Simulation summary

Compound, Case, Theory, Remark, Free-to-bound emission linewidth at 0 K (hole capture in charge state -4) [eV]
β-silicon nitride, "Nb substitutional on Si, net spin moment: 0 μB for charge -3, 1 μB for charge -4, metastable defect configuration for charge -3", r2SCAN, one charge is never the lowest (negative U); an unsure charge correction; such values missed their lab check, 0.52